Gd4B4O11F2 in C2/c was studied in r²SCAN, where its closest B–O contact distance equals 1.36 angstrom, its closest Gd–O contact distance equals 2.30 angstrom and its closest Gd–F contact distance equals 2.43 angstrom. Y3RuAl3Si2 in P-62m was studied in r²SCAN, where its closest Ru–Al contact distance equals 2.65 angstrom, its closest Al–Si contact distance equals 2.73 angstrom and its closest Y–Ru contact distance equals 2.90 angstrom. Within r²SCAN, Nb3MnIr4 in Pmma is found to have a closest Nb–Ir contact distance of 2.71 angstrom and a closest Mn–Ir contact distance of 2.73 angstrom. Within r²SCAN, Y2Co17C in C2/m is found to have a closest Co–C contact distance of 1.86 angstrom, a first-neighbor distance r(Co–Co) of 2.29 angstrom and a closest Y–C contact distance of 2.45 angstrom.